Calculated properties

DD-r2SCANH with spin-orbit coupling gives LiCa3YMg3SeS7 (space group Pm) a theoretical bandgap energy of 4.07 eV.
DFT (r2SCAN) gives Pt$_{3}$B (space group P6$_{3}$/mcm, no. 193) a theoretical bandgap energy of 0.00 eV.
hybrid DFT (HSE06) gives Th$_{2}$SnO$_{5}$ (space group P4/nmm, no. 129) a theoretical bandgap energy of 2.13 eV.
DD-r2SCANH with spin-orbit coupling gives Y3AgCu2Se6 (space group P31m) a theoretical bandgap energy of 2.23 eV.
HSEsol predicts that Ga$_{5}$IrSi$_{3}$O$_{15}$ (space group P2$_{1}$/m, no. 11) has a theoretical bandgap energy of 3.04 eV.
DD-r2SCANH with spin-orbit coupling predicts that Zr$_{2}$SnO$_{6}$ (space group P4$_{2}$/mnm, no. 136) has a theoretical bandgap energy of 5.28 eV.
hybrid DFT (HSE06) predicts that Tl2SbF7 (space group P-1) has a theoretical bandgap energy of 4.50 eV.
G0W0 with spin-orbit coupling predicts that In$_{4}$Sn$_{3}$O$_{12}$ (space group P$\bar{1}$, no. 2) has a theoretical bandgap energy of 3.06 eV. In the lab, In4Sn3O12 (phase not stated) shows an optical gap of 3.5 eV (film, 1e+21 carriers per cm³, 298 K, rough value, sputtered at room temperature, degenerate n-type, optical transmission).
hybrid DFT (HSE06) gives B$_{6}$O (space group R$\bar{3}$m, no. 166) a theoretical bandgap energy of 2.81 eV.
DFT (r2SCAN) predicts that RbGa$_{2}$TiSbO$_{8}$ (space group P4$_{2}$/m, no. 84) has a theoretical bandgap energy of 2.80 eV.
an optimally tuned hybrid with spin-orbit coupling predicts that In$_{4}$S$_{3}$Cl$_{3}$ (space group P$\bar{3}$1m, no. 162) has a theoretical bandgap energy of 3.18 eV.
hybrid DFT (HSE06) predicts that LiAlSnSiN$_{4}$ (space group Pc, no. 7) has a theoretical bandgap energy of 3.89 eV.
DFT (r2SCAN) predicts that Hf$_{3}$Nb$_{2}$Sb$_{3}$ (space group I4cm, no. 108) has a theoretical bandgap energy of 0.00 eV.
G0W0 with spin-orbit coupling gives ilmenite NaSbO$_{3}$ (space group R$\bar{3}$, no. 148) a theoretical bandgap energy of 5.66 eV. Measurements on it find a band gap of 3.6 eV (ilmenite).
DFT (r2SCAN) gives LaRu2SbN (space group Cmcm) a theoretical bandgap energy of 0.00 eV.
DD-r2SCANH with spin-orbit coupling gives Hg$_{6}$Cd$_{11}$SnSe$_{6}$S$_{12}$ (space group P1, no. 1) a theoretical bandgap energy of 1.27 eV.
DFT (r2SCAN) predicts that Co$_{4}$AlSi$_{3}$ (space group Im$\bar{3}$m, no. 229) has a theoretical bandgap energy of 0.00 eV.
hybrid DFT (HSE06) predicts that orpiment (As$_{2}$S$_{3}$) has a theoretical bandgap energy of 2.72 eV. In the lab, it shows a band gap of 2.6 eV (orpiment, approximate).
hybrid DFT (HSE06) gives Gd$_{3}$BiO$_{6}$ (space group C2/m, no. 12) a theoretical bandgap energy of 2.83 eV.
DD-RSH-CAM with spin-orbit coupling predicts that HfZrO$_{4}$ (space group P2$_{1}$, no. 4) has a theoretical bandgap energy of 6.65 eV.
r2SCAN+rVV10 predicts that NdAgS$_{2}$ (space group R$\bar{3}$m, no. 166) (remark: 4f levels left out) has a theoretical bandgap energy of 2.14 eV.
hybrid DFT (HSE06) predicts that SnTe (space group R-3) has a theoretical bandgap energy of 0.68 eV. Experiment gives SnTe (NaCl type, Fm-3m) a band gap of 0.18 eV (at L).
hybrid DFT (HSE06) predicts that Ga$_{2}$Ir$_{3}$Se$_{4}$ (space group P2$_{1}$/c, no. 14) has a theoretical bandgap energy of 0.50 eV.
r2SCANh predicts that Li$_{3}$Nb$_{2}$VO$_{6}$ (space group Cmcm, no. 63) has a theoretical bandgap energy of 1.88 eV.
hybrid DFT (HSE06) predicts that Ga$_{2}$O$_{3}$ (space group P$\bar{3}$m1, no. 164) has a theoretical bandgap energy of 2.49 eV. As measured, Ga2O3 (monoclinic, C2/m) has a band gap of 4.9 eV.
DFT (r2SCAN) predicts that CsTa28Nb16Bi8 (space group Cmmm) has a theoretical bandgap energy of 0.00 eV.
evGW0 gives Mg$_{4}$RuBr$_{4}$Cl$_{6}$ (space group C2/m, no. 12) a theoretical bandgap energy of 3.66 eV.
hybrid DFT (HSE06) predicts that Mg$_{8}$Se$_{2}$S$_{5}$Cl$_{2}$ (space group Immm, no. 71) has a theoretical bandgap energy of 3.53 eV.
hybrid DFT (HSE06) predicts that La2HfO5 (space group C2/c) has a theoretical bandgap energy of 4.87 eV.
hybrid DFT (HSE06) gives CsVO$_{3}$ (space group Pbcm, no. 57) a theoretical bandgap energy of 4.71 eV. When CsVO3 (Pbcm) is measured, the optical gap is 3.37 eV (powder, indirect, Tauc plot).
hybrid DFT (HSE06) predicts that Zr$_{3}$Pt$_{2}$CuInSn$_{2}$ (space group Imm2, no. 44) has a theoretical bandgap energy of 0.68 eV.
hybrid DFT (HSE06) gives Na$_{4}$GaVN$_{4}$ (space group I222, no. 23) a theoretical bandgap energy of 2.94 eV.